Within DFT (PBEsol), ordered LiBr0.5Cl0.5 (P4/mmm) is found to have a static dielectric constant κ of 21.8.

Sc2BiAlO6 (R3) was studied in DFT (PBE), where its lattice parameter a equals 5.394 Å, its cell length c equals 14.57 Å, its ρ equals 5.724 g/cm^3, its ⟨d_NN⟩ equals 2.021 Å and its avg. distance from Sc to its 6 NNs equals 2.151 Å.

Pb2SnO3 (P21/m) was studied in rev-vdW-DF2, where its lattice parameter a equals 4.996 Å, its cell length b equals 3.974 Å and its cell length c equals 11.88 Å.

A neutral Ta vacancy defect in WTaS4 (P-6m2) (24-atom cell) was studied in DFT-LDA, where its density of states within about 0.4 eV of the Fermi energy equals 0.280 states/eV per atom.